Compound	Space group	Case	Method	Electron affinity (EA) [eV]
KAuSe(010) surface	Cmcm	4.1 Å thin film	HSE	1.61
Na2CrO4	I-42m	(100) surface, 13.8 Å film	DFT-LDA	4.25